Computed values

PBE+D3 run on ordered Mg0.6Zn0.4O, film with its surfaces parallel to the (100) planes, ≈13-Å-thick layer, film plane {211} in the underlying cubic frame finished: work function = 5.24 eV
PET-OMat-S (machine-learned potential) run on Ti8C5 (titanium carbide) in R-3m, neutral missing C atom (site 3 of 3), 26-atom supercell, C-rich conditions finished: formation energy = 1.89 eV
PBEsol run on AgNaSc2Se2Te2 in P4/mmm finished: density of states within about 0.4 eV of the Fermi level = 0.282 states/eV per atom, energy of mixing from NaAgSc2Te4 and NaAgSc2Se4 in the P4/mmm structure = 23.09 meV/atom
PBE run on PtNiSi in P3m1, neutral Si vacancy (next to 3 Ni and 4 Pt), 24-atom cell finished: mean outward shift of the defect site's first shell of neighbours = -0.040 Å, largest shift of a host atom = 0.118 Å
PBEsol run on PdSSe (010) surface in P2_1/c, 5.8 Å thick film finished: mean distance to the nearest neighbour = 2.264 Å, distance between the film's outermost nuclei = 4.843 Å, shortest distance between two atoms = 2.127 Å
HSE06@PBE run on GeO2Pb in Pc finished: calculated band gap = 2.34 eV
SevenNet-0 (machine-learned potential) run on intermetallic Co3Au in Pm-3m finished: formation energy = 0.21 eV per atom
LDA run on InGaAlAs3 (indium gallium aluminum arsenide) in P3m1, (11-20)-oriented surface, 4.2 Å thick film finished: ionization potential = 5.43 eV
Buckingham (force field) run on rutile O2Ti (001) surface, 5.8 Å thick film finished: surface energy = 2.33 J/m² [measured: O2Ti (rutile, P42/mnm): mean surface energy 2.2 J/m² (surface enthalpy)]
PBE run on BaSrHf2O6 (barium strontium hafnium oxide) in Cmmm (remark: doubtful) finished: formation energy = -3.39 eV per atom
PBEsol run on TaMoSe4 (tantalum molybdenum selenide) in Cm, 2D sheet, 1 ML finished: density of states within about 0.2 eV of the Fermi level = 0.591 states/eV per atom
PBEsol run on AlC3Ta4 MAX phase, Hg-for-Al substitution, 12.5% Hg substitution finished: density of states within about 0.4 eV of the Fermi level = 0.260 states/eV per atom